crystal  symmetry  system  theory  remark  defect formation energy [eV]
MnZnF4  Cmmm  neutral vacancy on the manganese sublattice (VMn), 24-site supercell, all Δμ = 0 relative to the elemental phases  PBE  doubtful  2.60
gray Se  -  neutral hydrogen interstitial defect (H_{i}), 27-site supercell, all Δμ = 0 relative to the elemental phases  r2SCAN+D3(BJ)  -  1.08
CoCu2Al3  P4/mmm  neutral cobalt-on-aluminum antisite defect (CoAl) (next to 6 Al and 8 Cu), 24-site supercell, all Δμ = 0 relative to the elemental phases  PBEsol  -  0.30
Al6C3N2  R-3m  neutral nitrogen-on-aluminum antisite defect (NAl) (next to 1 C and 3 N), 33-site supercell, all Δμ = 0 relative to the elemental phases  PET-OMat-S (machine-learned potential)  -  5.02
Ge7Si  R3m  neutral vacancy on the germanium sublattice (VGe) (site 3 of 7), 32-atom supercell, Ge-rich conditions  PBEsol  doubtful  2.12
GeSi3O8  P2/m  neutral Ge vacancy, 48-atom cell, from the pure elements  MACE-MPA-0 (machine-learned potential)  -  9.91
Ge3Si  P-6m2  neutral vacancy on the germanium sublattice (VGe) (site 2 of 3), 32-atom supercell, Ge-rich conditions  PBEsol  -  2.13
Ga2AsSb  P3m1  neutral Ga interstitial, 36-atom cell, from the pure elements  AM05  doubtful: it includes the strain energy of another functional's geometry  1.40